Calculated properties

formula	case	method	remark	200 K lattice thermal conductivity [W/m·K]	400 K lattice thermal conductivity [W/m·K]	600 K lattice thermal conductivity [W/m·K]
beta-SiC	Sn on the C site (SnC), 1 × 10^20 defects per cm^3, each with charge +2 and 2 unpaired electrons, no phonon scattering by free carriers	PBEsol (partly with r2SCAN force constants) + T-matrix and Boltzmann transport	the same calculation in r2SCAN missed its lab check on dopants that give free carriers; the defect's scattering is probably a little low; leaves out scattering by the defect's spin or reorientation; may not be converged in the phonon mesh; rough, as its electronic state depends on the k-points	174	117	89.9
GaN	Cr on the Ga site (CrGa), neutral defect with 3 unpaired electrons, concentration 1 × 10²⁰ cm⁻³, directionally averaged	HSE06 (partly with r2SCAN force constants) + T-matrix and Boltzmann transport	the same calculation in r2SCAN missed its lab check; leaves out scattering by the defect's spin or reorientation; from a small supercell, whose images affect the defect strongly; the force constants are rough	182	106	75.0
bixbyite In₂O₃	Co on the In site (CoIn), S₆-symmetric In site, q = +1, 1 unpaired electron(s), no free-carrier scattering, 1×10²⁰ cm⁻³	PBEsol (partly with r2SCAN force constants) + T-matrix and Boltzmann transport	the same calculation in r2SCAN missed its lab check on dopants that give free carriers; the defect's scattering is probably a little low; leaves out scattering by the defect's spin or reorientation; the change in the bonds probably reaches beyond the atoms calculated; sensitive to a small gap between the defect's levels	19.9	8.78	5.89
baddeleyite-type HfO₂	P interstitial (Pᵢ), charge state +3, free-carrier scattering neglected, defect concentration 1 × 10²⁰ cm⁻³, directionally averaged	r2SCAN + T-matrix and Boltzmann transport	this method missed its lab check on dopants that give free carriers; the defect's scattering is probably a little low; the host's anharmonic force constants fit less well than usual	13.8	7.66	5.51